Simulation summary

RPBE//rev-vdW-DF2 run on an adlayer of HCOO on Cu(111), 0.9 nm² cell finished: Ē_f per adsorbate (θ = 7.8 nm⁻², zero of energy: H₂O(g), CH₄(g), H₂(g)) = 2.58 eV, Ē_f per adsorbate (θ = 8.9 nm⁻², zero of energy: H₂O(g), CH₄(g), H₂(g)) = 2.85 eV, Ē_f per adsorbate (θ = 10.0 nm⁻², zero of energy: H₂O(g), CH₄(g), H₂(g)) = 3.10 eV
r2SCAN on r2SCAN+rVV10 geometries run on P-doped silica glass (PSG, atomic P/Si = 1/8, Si₃₂P₄O₇₄ supercell), one NO molecule (remark: not checked against measurements; the glass is a bond-switching model; the search can miss sites where the gas takes an electron or reacts) finished: solution energy E_sol at the lowest-energy site (gas-phase reference, negative = bound, median over 5 simulation cells) = -0.10 eV
r2SCAN-D4//ωB97X-D3(BJ) run on electron-induced loss of a singly charged bromine cation from gas-phase InFBr₂ leaving neutral InFBr and 2 free electrons (remark: not checked against measurements) finished: thermodynamic threshold (T = 0 K) = 14.92 eV
TASK on r2SCAN geometries run on Al-substituted SiGe (F-43m, 0.926% Al occupancy on the Si site, 2.2×10²⁰ cm⁻³), ordered alloy supercell, periodic charge-neutral doping, pristine r2SCAN lattice constants, SOC not included (remark: not checked against measurements) finished: dopant scattering strength for holes 0.14 eV from the band edge at scattering vector 0.38 Å⁻¹, as rms matrix element times cell volume = 93 eV Å³
DFT-PBEsol run on wurtzite Al0.67Sc0.33N with Y on 8.33% of the cation sites, (0001) film at +2% biaxial strain, one quasi-random Al28Sc16Y4N48 cell, uniform polarization reversal through the layered hexagonal structure (remark: the same calculation in r2SCAN+rVV10 missed its lab check; real films switch at far lower fields) finished: homogeneous-switching coercive field from the path's steepest slope, forward = 10.4 MV/cm, intrinsic coercive field for backward switching, from the steepest slope of the energy path = 10.4 MV/cm
r2SCAN on HSE06 geometries run on monoclinic HfO2 (space group P21/c), Si on Hf's site next to interstitial O, charge -1, spin 1/2, about C1 symmetry, nucleus: O with 1 O at 1.98 Å and 3 Hf at 2.14 to 2.16 Å, with the most spin (remark: this charge is never the stable one; in a test radical the isotropic part was over 25% off the all-electron value) finished: isotropic hyperfine parameter a for ¹⁷O = -82.3 MHz, anisotropic ¹⁷O hyperfine coupling constant b (A∥ = a + 2b) = -73.7 MHz
r2SCAN + Landauer transport run on W_Co substitution at the Σ11 (113)[11̄0] STGB in CaF2-type CoSi₂, solute coverage 2.13 atoms/nm² (remark: this method missed its lab check on pure metals' clean boundaries; may not be converged) finished: solute-induced increase in specific grain boundary resistance = -0.16 fΩ m², RA = 1.83 fΩ m², 1 − T̄ (T̄ = mean electron transmission probability) = 59.5 %, G/A (Landauer) = 0.3252 ×10¹⁵ S/m²
DFT-r2SCAN run on amorphous Ga-Zn oxide (Ga:Zn = 1:2), O atom (bonded to 3 Zn; 3.28 Å from the defect) at interstitial H (charge -1; as H on metal; nearest metals Zn at 1.7 Å, Zn at 1.7 Å, Zn at 2.8 Å, Ga at 2.8 Å and Zn at 3.1 Å) (remark: not checked against measurements; a learned potential made the glass; usually not the lowest form at this charge; without the cell's charged background, about 0.2 eV higher per unit of positive charge; with the core hole its sign may differ) finished: initial-state O 1s core-level binding energy shift relative to the O average in the defect-free film = -0.71 eV, initial-state O 1s core-level binding energy shift relative to the same atom in the defect-free structure = -0.07 eV
DFT-PBEsol run on monolayer of NbOCl₂ isostructural with NbOI₂, at +4% biaxial strain, in a form with the cell's two metals shifted opposite ways, on the polar form's lattice (remark: not checked against measurements) finished: energy relative to the polar phase = 16.81 meV per 8-atom cell
r2SCAN-D4//ωB97X-D3(BJ) run on gaseous RuO, name: ruthenium monoxide (remark: the triplet is spin-contaminated, so the true gap may differ much) finished: relative electronic energy of the triplet (quintet = 0) = 0.67 eV
HSE06 on r2SCAN geometries run on a-InGaZnO₄ (cooling rate 270 K/ps), In atom (neighbours O at 2.09, 2.10, 2.15, 2.18 and 2.27 Å; nearest metal Ga at 3.15 Å; 2.42 Å from the defect) at an O vacancy (charge +1; the missing O was bonded to 2 In and 2 Zn; nearest metals Zn at 1.8 Å, In at 2.0 Å, Zn at 2.1 Å, In at 2.4 Å and Ga at 3.4 Å) (remark: a learned potential made the glass; it may ionize in a larger cell; this form is never the stable one in HSE06) finished: l = 0 component of the spin population in the atom's PAW augmentation sphere = 0.008 electrons, p-orbital spin population in the atom's PAW sphere = 0.001 electrons, l = 2 spin population in the atom's PAW augmentation sphere = 0.002 electrons
r2SCAN+rVV10 run on bare TiN(100), reaction toluidine → C7H8N* + H* (by C-H scission, on the surface's metal atoms; toluidine = p-toluidine), 1.16 nm² cell finished: Bader charge on the reacting Ti atom in the transition state = 1.84 e, Bader charge on the reacting C atom in the transition state = -0.23 e, Bader charge on the reacting H atom in the transition state = -0.28 e
B2GP-PLYP-D3(BJ)//ωB97X-D3(BJ) run on gas-phase dissociative electron attachment e⁻ + SiEtF3 → SiF3 + C2H5⁻ (remark: not checked against measurements) finished: thermodynamic threshold (T = 0 K) = 4.43 eV
DFT-HSE06 run on 2H-molybdenum disulphide (space group P6₃/mmc), Niᵢ (remark: a lower state may be missing; this method missed its lab check on levels) finished: ZPL energy for electron capture by the +1 charge state = 0.96 eV, reorganisation energy λ for electron capture by a centre of charge +1 = 0.16 eV, average phonon energy ⟨ħω⟩ for electron trapping at a defect of charge +1 = 38 meV, Huang–Rhys factor (lower bound) for electron capture in the +1 charge state = 4.2, classical barrier for nonradiative electron capture in the +1 charge state = 0.99 eV, luminescence peak if a centre of charge +1 captures an electron radiatively = 0.80 eV
r2SCAN+rVV10//rev-vdW-DF2 run on Rh(cyclo[CCHCHCHCH]) adsorbed on Al/Rh-terminated RhAl(110) (remark: the same calculation in rev-vdW-DF2 missed its lab check) finished: formation energy relative to Rh(s), CH₄(g) and H₂(g) = 6.92 eV
LDA on r2SCAN+rVV10 geometries run on a free-standing (001) film of 5 cation layers cut from polar orthorhombic (Pca21) Hf0.5Zr0.5O2, polar axis c, Hf and Zr in alternate planes, bare, faces named by its polarization as cut (remark: not checked against measurements) finished: relative energy of the parent bulk polymorph, referenced to bulk monoclinic P21/c = 43.9 meV per cation
transition-state theory on optB88-vdW//r2SCAN+rVV10 run on a-Si₃N₄ slab terminated by NH₂ (4.3 nm⁻²) and NH (4.3 nm⁻²), reaction Ru(tmm)(CO)3 → Ru(tmm)(CO)2* + CO (Ru(tmm)(CO)3 = tricarbonyl(trimethylenemethane)ruthenium) at a full inhibitor layer of hexafluoroacetylacetone (enol) (bound by Hhfac + NH2* → C5HO2F6* + NH3; 1.7 per nm²), less one molecule per cell,, at a gas pressure of 10 Pa, in a 1.16 nm² simulation cell (remark: not checked against measurements; an unconfirmed saddle; its edge-sharing tetrahedra may be unusually reactive; one patch of a glass that a learned potential made; the slab has a lower form; with estimated vibrations) finished: log10 of the net rate per site in s⁻¹ at 150 °C, ignoring competing reactions = -11.4, log10 of the net rate per site in s⁻¹ at 250 °C, ignoring competing reactions = -9.2, log10 of the net rate per site in s⁻¹ at 350 °C, ignoring competing reactions = -7.8
HSE06-D3(BJ)//r2SCAN+rVV10 run on bare anatase TiO₂(101) surface, etch step Cl2(g) → Cl (on 1 O) + Cl (on 1 Ti) (Cl2 breaking its Cl-Cl bond), cell area 1.16 nm² (remark: not checked against measurements) finished: activation energy from the adsorbed state = 0.89 eV, transition-state energy relative to the separated reactants = 0.43 eV, reverse reaction barrier = 0.53 eV, max_(i<j) (E_j − E_i) along the reaction path = 0.89 eV
CCSD(T)//PBE0-D3(BJ) run on gas-phase reaction FeCp2 + HF → FeCpF + CpH (remark: not checked against measurements; a large T1 diagnostic; the products need a change of spin; the barrier from the reactants' complex may be much higher) finished: enthalpy of activation, ΔH‡, at T = 298 K for a single step, with separated reactants as the zero of enthalpy = 228.1 kJ mol⁻¹
r2SCAN+rVV10 run on otherwise H-covered Si(110), band of the umbrella of SiH3 bonded to Ge (one mode per cell) at the reacting site after the step SiH4(g) → SiH3* + H* (at two bonded surface atoms (bare Ge and bare Ge)), 1.3 nm² cell (remark: the product may have lower forms) finished: harmonic vibrational frequency = 862 cm⁻¹, ν̃_harm with H replaced by ²H = 637 cm⁻¹
BEEF-vdW on rescaled rev-vdW-DF2 geometries run on single Ga dopant replacing a host atom 4.6 Å under the Mo(100) surface (remark: the same calculation in rev-vdW-DF2 missed its lab check on pure metals; run without spin, though it may be magnetic) finished: E_subst for Ga replacing Mo, with μ(Ga) = E(GaH₃, gas) − (3/2)E(H₂, gas) and μ(Mo) = E(solid Mo) per atom = -1.05 eV
r2SCAN-D4//rev-vdW-DF2 run on solid Rh(C5H7O3)3 (C5H7O3 has SMILES COC(=O)C=C(C)[O-]), molecular crystal, space group P1̄, Z = 2 in the primitive cell, hypothetical structure based on the Al analogue (remark: the same calculation in rev-vdW-DF2 missed its lab check on differences between like compounds) finished: electronic sublimation energy (no vibrational corrections) = 132.2 kJ mol⁻¹, heat of sublimation at 298 K (approximated as static energy − 2RT) = 127.2 kJ mol⁻¹, ΔE_disp (D4 part of the static sublimation energy) = 81.8 kJ mol⁻¹
ωB97M-V//ωB97X-D3(BJ) run on the gas-phase ion-pair formation e⁻ + B(NH2)2 → B(NH2)⁺ + NH2⁻ + e⁻ (remark: not checked against measurements) finished: thermodynamic threshold (T = 0 K) = 12.18 eV
optB88-vdW//PBE0-D3(BJ) run on gas-phase reaction SiBr2Cl2 → SiBrCl2 + Br finished: ΔH_298K of reaction = 352.2 kJ mol⁻¹